DFT results

We ran r2SCAN meta-GGA on Ta substituting for Ti in TiNi4Cu3 (Fmmm) (1 in 4) and found that its substitutional energy is 0.5 eV. When the (11-20) surface of Ti3TaIn2 (P-3m1) (9.3 Å film) is calculated with HSE06 hybrid DFT (remark: doubtful: it includes the strain energy of another functional's geometry), the surface energy σ is 1.9 J/m2. We ran HISS on the (100) surface of AgHg2AlS4 (I-42m) (11.5 Å film) and found that its computed energy band gap is 2.7 eV. When Mg3Y2Au4(0001) (P-3m1, #164) (9.5 Å thick) is calculated with HSE06 hybrid DFT, the DOS near EF (about ±0.2 eV) is 0.467 states/eV per atom. We ran MS0 on a neutral As-on-Sb antisite defect (As_Sb) in In7As5Sb2 (I-4m2, #119) (28-atom cell, chemical potentials of the pure elements) (remark: doubtful: it includes the strain energy of another functional's geometry) and found that its E_form is -0.3 eV. We ran r2SCAN meta-GGA on an Al dopant on an In site (Al_In) (8-fold site) in IrIn3 (P42/mnm, #136) (substitution level 1/24) and found that its substitutional energy is -0.3 eV. When RuCoCu2 (P4/mmm, #123) is calculated with DFT (PBEsol), the longitudinal wave speed cL in a polycrystal is 5.545 km/s, the speed of sound (shear waves, polycrystal) is 2.658 km/s and the Debye temperature from elastic wave velocities is 390.8 K. When FeCo6P4 (P-6m2, #187) is calculated with DFT (PBEsol) (remark: not the ground state), the DOS near EF (about ±0.4 eV) is 0.845 states/eV per atom, the spin polarization ratio near the Fermi energy is -37.72 % and the largest single-site spin moment (m_max) is 2.640 μB. When a neutral O vacancy in Ba5Bi2O2 (P4/mmm) (36-atom cell) is calculated with DFT (PBEsol) (remark: doubtful: the moment doesn't fit the electron count, so bands are partly filled on this k-mesh), the net spin magnetization integrated over the cell is 1.216 μB and the largest single-site spin moment (m_max) is 0.030 μB. We ran DFT-LDA on Cr4Ru8Be3Sn (Pm-3m, #221) and found that its volume is 12 Å³ per atom. In experiments on Cu2CdSnS4 (I-42m), the band gap is 1.38 eV (tetragonal). When stannite copper cadmium tin sulphide is calculated with sX-LDA (remark: doubtful), the computed largest Eg near the Fermi energy is 1.191 eV. We ran TASK on CoPdAu2Sn4(010) (C2/m, #12) (10.3 Å thick) and found that its DOS near EF (about ±0.2 eV) is 0.563 states/eV per atom. When MgScCuZn(110) (F-43m, #216) (9.0 Å thick) is calculated with r2SCAN meta-GGA, the computed energy band gap is 0.0 eV. When Ta6Nb (C2/m, #12) is calculated with r2SCAN meta-GGA, the minimum nearest-neighbour distance is 2.838 Å. We ran DFT (PBEsol) on V substituting for Ga in MnGaGe (P4/nmm) (1 in 8) (remark: doubtful) and found that its DOS near EF (about ±0.4 eV) is 0.529 states/eV per atom, its spin polarization ratio near the Fermi energy is -34.18 %, its net spin magnetization integrated over the cell is 11.33 μB and its largest single-site spin moment (m_max) is 1.994 μB. We ran r2SCAN meta-GGA on the neutral Sr vacancy (V_Sr) in BaSrSi (F-43m, #216) (24-atom supercell) and found that its net spin magnetization integrated over the cell is 2 μB and its largest single-site spin moment (m_max) is 0.277 μB. When a neutral H interstitial in CsLiHgF6 (P312) (27-atom cell) is calculated with r2SCAN meta-GGA (remark: doubtful: the cells may differ in a second way, such as a distortion that only some of them made, so their differences needn't come from the stated change), the DOS near EF (about ±0.4 eV) is 0.405 states/eV per atom. When a slab model of the (10-10) surface of Ca3Mg3In2Ga (thickness: approx. 14 Å, indexing: ordered cell, substitution: Li for outermost Ca) is calculated with r2SCAN meta-GGA (remark: doubtful), the DOS near EF (about ±0.2 eV) is 0.436 states/eV per atom. We ran DFT (PBEsol) on a neutral Al-on-In antisite defect (Al_In) (site 1 of 2) in In2GaAl2As5 (Imm2, #44) (30-atom cell, chemical potentials of the pure elements) and found that its E_form is -0.5 eV. When the neutral Sb vacancy (V_Sb) (site 1 of 5) in Ga6PSb5 (P3m1, #156) (36-atom supercell) is calculated with DFT-LDA (remark: doubtful), the net spin magnetization integrated over the cell is 0.000 μB and the largest single-site spin moment (m_max) is 0.000 μB. When Cs2ThI6(111) (Fm-3m, #225) (20.6 Å thick) is calculated with HSE06 hybrid DFT, the ionization potential (IP) is 6.6 eV. We ran HSE06 hybrid DFT on Ta5Ru(110) (P4/mmm, #123) (11.3 Å thick) and found that its DOS near EF (about ±0.2 eV) is 0.613 states/eV per atom. We ran PET-MAD-S 1.6 (machine-learned potential) on Ca3Y3AsP2S3 (Cm, #8) and found that its formation energy is -2.1 eV/atom. We ran LAK on niobium(III) nitride(110) (I41md, #109) (6.1 Å thick) (remark: doubtful: it includes the strain energy of another functional's geometry) and found that its surface energy σ is 2.6 J/m2.